First-principles data

When rhombohedral Cd14Cu3La2 [R-3m, rhombohedral] is calculated with a learned potential, at 300 K with vibrations, on a structure that the potential relaxed and DFT didn't, the mean atomic volume at T = 300 K from a machine-learned force field with lattice vibrations is 20.85 Å³/atom.
When cubic InRhK2H6 [Fm-3m, cubic] is calculated with r2SCAN, the formation enthalpy is -0.27 eV atom⁻¹.